rhombohedral BaSr3O3 (#160) / TM / average electron effective mass 0.33 m0
monoclinic NaHClBr (#8) / DFT-r2SCAN / average electron effective mass 0.41 m0
orthorhombic Ga6AsSb5 (#25) / DFT-r2SCAN (remark: doubtful: the gap is so narrow that the bands may be inverted) / average electron effective mass 0.02 m0
BeZn2S3 (Imm2) / TM (remark: doubtful: the cell isn't fully relaxed) / average electron effective mass 0.40 m0
rhombohedral BaCaPBr (#166) / DFT-r2SCAN / average electron effective mass 0.72 m0
rhombohedral YAlO3 (#148) / TM / average electron effective mass 0.69 m0
orthorhombic Rb3AuCl2 (#71) / DFT-r2SCAN (remark: doubtful) / average electron effective mass 0.95 m0
tetragonal GaTaO4 (#109) / DFT-r2SCAN / average electron effective mass 0.91 m0
cubic CsRbKSb (#216) / DFT-HSE06 / average electron effective mass 0.15 m0
trigonal ScIn3Ga2N6 (#156) / DFT-r2SCAN / average electron effective mass 0.15 m0
ScInSb2Se6 (R3m) / BEEF-vdW / average electron effective mass 0.63 m0
triclinic Pb2HgSeTe2 (#1) / HSE12s / average electron effective mass 0.25 m0
monoclinic Cd2Si2P3As (#5) / DFT-HSE06 / average electron effective mass 0.33 m0
Zn4SSe2Te (Pmm2) / r2SCAN+D3(BJ)-ATM / average electron effective mass 0.14 m0
trigonal ScHfNbO6 (#163) / DFT-r2SCAN (remark: doubtful) / average electron effective mass 1.64 m0
monoclinic Zr2SnS6 (#12) / DFT-r2SCAN / average electron effective mass 0.62 m0
tetragonal Zr4Ni4AlGaSb2 (#82) / DFT-PBEsol (remark: doubtful) / average electron effective mass 0.59 m0
Ba4BiCl5 (Immm) / r2SCAN+D3(BJ)-ATM / average electron effective mass 0.44 m0
Cu2Ge3O8 (C2/m) / DFT-r2SCAN (remark: not the ground state) / average electron effective mass 3.83 m0
trigonal Ca2MgS3 (#164) / DFT-r2SCAN / average electron effective mass 0.45 m0
ScAgO2 (P63/mmc), +1% biaxial strain in the (0001) plane, other dimensions held / DFT-PBEsol / average electron effective mass 0.59 m0
tetragonal GaAl3Sb4 (#115) / DFT-PBEsol (remark: doubtful) / average electron effective mass 0.14 m0
monoclinic Ag2HfBr5Cl (#8) / r2SCAN+D3(BJ) (remark: doubtful) / average electron effective mass 0.94 m0
hexagonal MgGeO2 (#186) / DFT (LDA) / average electron effective mass 0.56 m0
tetragonal FrCsAt2 (#123) / DFT-r2SCAN / average electron effective mass 0.23 m0
Mg4ZnCdO6 (C2/m) / DFT-PBEsol / average electron effective mass 0.29 m0
cubic MgTlInZnF6 (#216) / DFT-r2SCAN / average electron effective mass 0.45 m0
tetragonal MgCd4Se5 (#119) / DFT-r2SCAN / average electron effective mass 0.13 m0
monoclinic Na2LiAgBe4Sb4 (#12) / AK13 / average electron effective mass 0.34 m0
GeSn2S5Se (P3m1) / HSE06+D3(BJ) / average electron effective mass 0.41 m0
monoclinic Ba2Al2O5 (#12) / DFT-PBEsol / average electron effective mass 0.80 m0
MgGa2Se4 (P-42m) / DFT (LDA) / average electron effective mass 0.15 m0